Computed values

formula; method; result
SiH2Cl2 at a reaction temperature of 100 °C; PBE-D3; "transition state energy ETS on the oxide surface 0.39 eV; ΔE of reaction on oxide -0.26 eV; base-10 logarithm of the selectivity for oxide -6.06"
GeH2(NMe2)2, 130 °C; B3LYP-D3(BJ); "transition state energy ETS on the oxide surface -0.05 eV; ΔE of reaction on oxide -0.55 eV"
SiMeCl2(NMe2), 400 °C; B3LYP-D3(BJ); "transition state energy ETS on the oxide surface 0.27 eV; ΔE of reaction on oxide -0.64 eV"
GeH3(NMe2), 120 °C; PBE-D3; "transition state energy ETS on the oxide surface 0.00 eV; ΔE of reaction on oxide -0.33 eV; base-10 logarithm of the selectivity for oxide 7.18; log10 of the coated area fraction on the slower surface -6.66"